Compound & Symmetry & System & Functional & Remark & Electronic DOS in a window of about ±0.4 eV centered on the Fermi energy [states/eV per atom] \\
\hline
SnAlS$_2$ & R$\bar{3}$m, #166 & neutral missing Al atom, 28-atom host supercell & HLE17 & doubtful: the average over energy may be far from the value at the Fermi level itself, and can even change the other way & 0.056 \\
ordered Zr$_{0.625}$Ti$_{0.375}$N & P4/mmm, #123 & - & WC & - & 0.384 \\
AlZn$_3$Pd$_4$Sr$_2$ & P$\bar{4}$m2, #115 & neutral missing Pd atom (site 1 of 3), 30-atom host supercell & HSE06 & - & 0.327 \\
Ga$_4$Au$_3$Ba$_2$Ge & C222, #21 & - & MS-PBEl & - & 0.477 \\